Calculations on an I_{Se} center (next to 3 Ag, 1 Bi and 2 Sb) in orthorhombic Ag2BiSbSe4 (Imma) (substitution level 1/16) with r2SCAN+SOC (remark: doubtful: it includes the strain energy of another functional's geometry) yield an energy of substitution of 0.6 eV. Calculations on the (100) surface of ScAlGe (P4/nmm) (11.6 Å film) with hybrid DFT (HSE06) (remark: doubtful: it includes the strain energy of another functional's geometry) yield an E_surf of 1.2 J m⁻². With hybrid DFT (HSE06), we obtain for a Ru_{W} center in β-WO3 (Pbcn) (substitution level 1/8) (remark: doubtful: the cell isn't fully relaxed) an energy of substitution of 6.9 eV. With MACE-MPA-0+D3(BJ) (machine-learned potential), we obtain for monoclinic InGa5Te3Se3 (Cm) a cell volume per atom of 28 Å^3/atom. With hybrid DFT (HSE06), we obtain for tetragonal La9Ga4 (101) (I4/m) (9.3 Å slab) (remark: doubtful: it includes the strain energy of another functional's geometry) an E_surf of 0.9 J m⁻². Calculations on a neutral Ca_{Mg} center in tetragonal CaMg2Cu4 (I4/mmm) (28-site supercell, all Δμ = 0 relative to the elemental phases) with PET-OMAD-S (machine-learned potential) yield a formation energy of 0.7 eV. With hybrid DFT (HSE06), we obtain for monoclinic Be2ZnSe3 (010) (Cc) (5.6 Å slab) a VBM depth below vacuum of 6.5 eV. With DFT (r2SCAN), we obtain for monoclinic Co2AgCu2Al5 (Cm) a DOS within ~0.2 eV of EF of 0.357 states/eV per atom. With DFT (PBEsol), we obtain for hexagonal ZrCuSn (11-20) (P-6m2) (8.8 Å slab) a DOS within ~0.2 eV of EF of 0.577 states/eV per atom. With DFT (r2SCAN), we obtain for an Ag_{Si} center in tetragonal Ta2Si (I4/mcm) (substitution level 1/8) a DOS within ~0.4 eV of EF of 0.558 states/eV per atom. Calculations on hexagonal Hf4CrN3 (P63/mmc) with MACE-MPA-0 (machine-learned potential) yield a C44 of 98.72 GPa and a Poisson's ratio (Hill) of 0.279. Calculations on Nb4Fe2NiPtSn4 (I-4) with WC yield an enthalpy of formation of -0.4 eV per atom. With DFT (r2SCAN), we obtain for a neutral Ga_{Zr} center in tetragonal Zr4CuGa (I422) (24-site supercell, all Δμ = 0 relative to the elemental phases) a formation energy of 0.3 eV. Calculations on tetragonal CaAl2Te4 (100) (I422) (16.0 Å slab) with DFT-LDA yield a VBM depth below vacuum of 5.8 eV. With r2SCAN+SOC, we obtain for tetragonal Zr2TiZn3 (P4/mmm) a cell volume per atom of 17 Å^3/atom. With MS-PBEl, we obtain for orthorhombic Ba2MgBi2 (100) (Cmc21) (9.9 Å slab) a calculated min. direct gap of 0.603 eV. With DFT (PBEsol), we obtain for monoclinic Sc3TeSe (010) (P21/m) (3.9 Å slab) a calculated band gap Eg of 0.0 eV. Calculations on a Ga_{Pb} center in orthorhombic PbZrO3 (Imma) (substitution level 1/8) with BEEF-vdW (remark: doubtful: it includes the strain energy of another functional's geometry) yield an energy of substitution of 1.8 eV. Calculations on trigonal Sr2AuIn6 (P-3m1) with r2SCAN+rVV10 yield a DOS within ~0.4 eV of EF of 0.479 states/eV per atom. Calculations on the (110) surface of Mn2IrSi (F-43m) (4.1 Å film) with PBEsol+DMFT yield a largest screened d-shell local moment in the paramagnetic phase of 3.916 Bohr magnetons and a maximum equal-time d-shell moment of 4.007 Bohr magnetons. Calculations on CsSnBiI6 (P-31c) with DFT (PBEsol) yield a cell volume per atom of 51 Å^3/atom. With BEEF-vdW, we obtain for Ti3Pt2Ni (P21/m) a calculated band gap Eg of 0.0 eV. With rVV10, we obtain for a sheet of triclinic Re2STe3 (P-1) (number of layers: 1) a cleavage energy of 0.4 J m⁻². Calculations on 1T-PdSe2 with PET-MAD-S 1.6 (machine-learned potential) (remark: doubtful: it includes the strain energy of another functional's geometry) yield an enthalpy of formation of -0.3 eV per atom.